Q: What does GFN1-xTB (tight binding) give for orthorhombic CGeSi₂ in Pmn2₁ (-0.75% biaxial strain in the (001) plane) (remark: doubtful: it relaxed to a cell whose proportions differ from the given one's by over 8%)?
A: The DOS near EF (about ±0.2 eV) is 0.081 states/eV per atom, the energy difference ΔE with respect to the unstrained lattice is 1.677 meV per atom and the half-trace of the in-plane stress tensor (compression negative) is -2.170 GPa.